Calculated properties

Within DFT-HSE06, Cu2Ga2O5 [R3m] is found to have a calculated band gap of 0.00 eV. Within TPSS, ScInAlN3 [P3m1] (-2.25% uniaxial strain along [1-100]) is found to have a total energy per atom referenced to zero strain of 6.118 meV per atom and a uniaxial stress (tension positive) of -7.788 GPa.